Computed values

G₀W₀@r2SCAN predicts that monoclinic BaB₂O₃F₂ (space group P2₁) (start: r²SCAN) has a lowest direct Eg^QP (G0W0 from r2SCAN) of 10.81 eV and an offset of the smallest direct gap above the band gap in G0W0 starting from r2SCAN of 0.26 eV.

G₀W₀@r2SCAN predicts that monoclinic SnAc₃Se₃ (space group C2) (start: r²SCAN) has a lowest direct Eg^QP (G0W0 from r2SCAN) of 0.73 eV and an offset of the smallest direct gap above the band gap in G0W0 starting from r2SCAN of 0.16 eV.

G₀W₀@r2SCAN predicts that tetragonal Ba₃GeO₅ (space group I4/mcm) has a lowest direct Eg^QP (G0W0 from r2SCAN) of 5.20 eV and an offset of the smallest direct gap above the band gap in G0W0 starting from r2SCAN of 0.00 eV.

G₀W₀@r2SCAN predicts that cubic SnHfBa₂O₆ (space group Fm3̄m) has a lowest direct Eg^QP (G0W0 from r2SCAN) of 6.35 eV and an offset of the smallest direct gap above the band gap in G0W0 starting from r2SCAN of 0.00 eV.